First-principles data

WC-type MoN (P-6m2), dilute In solute / DFT-r2SCAN (remark: it replaces Mo) / solution energy at the solubility limit 2.38 eV / volume change 5.5 Å³ per solute atom